Computed values

According to r²SCAN+U, LaCoF7 in P21/c has a maximum sphere-projected spin moment of 0.89 Bohr magnetons and an energy change from the most favourable altermagnetic order to the most favourable competing order of -0.3 meV per magnetic atom. At the r2SCAN level, BaO3Se in Pnma shows an average atomic basin volume of barium from Bader analysis of 24.3 Å³, an average atomic basin volume of selenium from Bader analysis of 14.7 Å³ and an average atomic basin volume of oxygen from Bader analysis of 16.2 Å³. According to r2SCAN, AlIn2Mg5 in I4/mmm has a width of the energy range where the principal components of Re ε differ in sign of 0.00 eV and an average interband dielectric loss factor ε″ over the 800–2500 nm band of 55. According to r2SCAN, Ga3SrZn in I-4m2 has an average interband dielectric loss factor ε″ over the 800–2500 nm band of 21.